diffusion of the pair of substitutional W and a vacancy on Al sites along the (211) twin boundary in θ-CuAl2 by GGA-PBEsol (remark: not checked against measurements) -> ΔE_seg (reference: same defect in bulk CuAl2, negative = segregation favored) -1.03 eV